HfO2 (hafnium dioxide), sulfur diffusing interstitially, polar orthorhombic, -2 charge state
functional: RPA+ on r²SCAN's orbitals
remark: this method missed its lab check
migration barrier (along [0 0 1]): 1.13 eV

SiC (carborundum) (space group F-43m, No. 216), magnesium diffusing interstitially, 3C, +2 charge state
functional: HSE06
migration barrier (in all three dimensions): 2.61 eV

BeO (beryllia) (space group P6_3mc, No. 186), carbon diffusing interstitially, wurtzite, -2 charge state
functional: HSE06
migration barrier (in all three dimensions): 1.64 eV